DFT results

Formula & Symmetry & System & Method & Remark & Result & measured \\
\hline
Ti2Nb2CN3 & P4mm & - & BLYP & - & electronic density of states near the Fermi level (within about 0.2 eV) 0.434 states/eV per atom & - \\
LaNiSb2 & P4/nmm & - & DFT (r2SCAN) & - & electronic density of states near the Fermi level (within about 0.2 eV) 0.629 states/eV per atom & - \\
NbMo3Al4 & Pm & - & r2SCAN+rVV10 & - & electronic density of states near the Fermi level (within about 0.2 eV) 0.473 states/eV per atom & - \\
Au3Cu & Pm-3m & +1% biaxial strain in the (110) plane & mBEEF & doubtful: the k-mesh, or the interpolation on it, may be too coarse & electronic density of states near the Fermi level (within about 0.2 eV) 0.305 states/eV per atom; mean carrier speed at the Fermi energy 8.463 10⁵ m/s & - \\
MoRuNiAl & F-43m & - & r2SCAN+rVV10 & - & electronic density of states near the Fermi level (within about 0.2 eV) 0.962 states/eV per atom; mean carrier speed at the Fermi energy 2.256 10⁵ m/s; DOS spin polarization near E_F -61.47 %; highest spin magnetic moment among all atomic sites 0.641 μ_B & - \\
L10 NiPd & P4/mmm & - & TPSS & - & electronic density of states near the Fermi level (within about 0.2 eV) 1.519 states/eV per atom; mean carrier speed at the Fermi energy 2.855 10⁵ m/s; DOS spin polarization near E_F -78.96 %; highest spin magnetic moment among all atomic sites 0.792 μ_B & - \\
YZrAl & P4/nmm & - & optB88-vdW & - & electronic density of states near the Fermi level (within about 0.2 eV) 1.087 states/eV per atom & - \\
CaNiPb & P4/nmm & - & DFT (PBEsol) & - & electronic density of states near the Fermi level (within about 0.2 eV) 0.776 states/eV per atom & - \\
PdNb2S4Se2 & C2/m & uniaxially strained by -0.5% along [010] & OFR2 & - & electronic density of states near the Fermi level (within about 0.2 eV) 0.167 states/eV per atom & - \\
Pt3Pb & Pm-3m & in the Pt3Al lattice & OFR2 & - & electronic density of states near the Fermi level (within about 0.2 eV) 0.251 states/eV per atom; mean carrier speed at the Fermi energy 3.608 10⁵ m/s & - \\
CoNi2Ga & P4/mmm & uniaxially strained by -1% along [001] & WC & - & electronic density of states near the Fermi level (within about 0.2 eV) 1.191 states/eV per atom; mean carrier speed at the Fermi energy 1.878 10⁵ m/s; DOS spin polarization near E_F -75.90 %; highest spin magnetic moment among all atomic sites 1.345 μ_B & - \\
Ag4CuAl5 & P4/mmm & on the lattice of Ru4CuAl5 & hybrid DFT (HSE06) & - & electronic density of states near the Fermi level (within about 0.2 eV) 0.235 states/eV per atom & - \\
LaNiCuSi & P-6m2 & - & rev-vdW-DF2 & - & electronic density of states near the Fermi level (within about 0.2 eV) 0.718 states/eV per atom & - \\
Ta2NbMoC3 & R3m & - & r2SCAN+D3(BJ)+SOC & - & electronic density of states near the Fermi level (within about 0.2 eV) 0.421 states/eV per atom & - \\
Ni2Si & Fm-3m & in the Ir2Si lattice & DFT (PBEsol) & - & electronic density of states near the Fermi level (within about 0.2 eV) 0.809 states/eV per atom; mean carrier speed at the Fermi energy 3.965 10⁵ m/s; highest spin magnetic moment among all atomic sites 0.000 μ_B; free-carrier plasma energy averaged over all directions 5.726 eV; (ρλ)_avg over directions 7.379 10⁻¹⁶ Ω m² & unstrained Ni2Si (Pnma): plasma energy 2.4 eV (optical) \\
WMo & Cmmm & - & DFT (PBEsol) & - & electronic density of states near the Fermi level (within about 0.2 eV) 0.549 states/eV per atom; mean carrier speed at the Fermi energy 7.702 10⁵ m/s; G_Hill 140.4 GPa; polycrystalline Young's modulus (Hill) 364.9 GPa; Hill-averaged Poisson ratio 0.299; polycrystalline longitudinal sound velocity 5.728 km s⁻¹ & - \\
PdSn & P6_3/mmc & in the AuSn lattice & DFT (r2SCAN) & - & electronic density of states near the Fermi level (within about 0.2 eV) 0.519 states/eV per atom; mean carrier speed at the Fermi energy 8.092 10⁵ m/s; free-carrier plasma energy averaged over all directions 6.964 eV; ab-plane unscreened plasma frequency 7.670 eV; free-carrier plasma energy in the c direction 5.276 eV; (ρλ)_avg over directions 9.790 10⁻¹⁶ Ω m² & - \\
TaCr2N & Cmmm & - & MS1 & - & electronic density of states near the Fermi level (within about 0.2 eV) 0.659 states/eV per atom; mean carrier speed at the Fermi energy 3.357 10⁵ m/s & - \\
Y2CrN & R-3m & - & DFT-LDA & - & electronic density of states near the Fermi level (within about 0.2 eV) 1.020 states/eV per atom; mean carrier speed at the Fermi energy 2.131 10⁵ m/s; DOS spin polarization near E_F -17.08 %; highest spin magnetic moment among all atomic sites 3.573 μ_B & - \\
FePtNi & I4mm & biaxial ε_∥ = +0.8%, (110) plane & DFT (r2SCAN) & - & electronic density of states near the Fermi level (within about 0.2 eV) 0.701 states/eV per atom; mean carrier speed at the Fermi energy 4.557 10⁵ m/s; DOS spin polarization near E_F -55.29 %; highest spin magnetic moment among all atomic sites 3.217 μ_B; strain energy 1.177 meV atom⁻¹; half-trace of the in-plane stress tensor (compression negative) 1.833 GPa & - \\
Pt2In2B & Immm & - & DFT-LDA & - & electronic density of states near the Fermi level (within about 0.2 eV) 0.362 states/eV per atom & - \\
Ta2AgCu & P4mm & - & TM & doubtful: the cell isn't fully relaxed & electronic density of states near the Fermi level (within about 0.2 eV) 0.898 states/eV per atom; mean carrier speed at the Fermi energy 3.578 10⁵ m/s & - \\
NiSn4 & I4/mmm & +1.2% biaxial strain in the (001) plane & MN15-L & - & electronic density of states near the Fermi level (within about 0.2 eV) 0.494 states/eV per atom & - \\
ZnGePAs & R3m & at 1 gigapascals & hybrid DFT (HSE06) & - & electronic density of states near the Fermi level (within about 0.2 eV) 0.012 states/eV per atom & - \\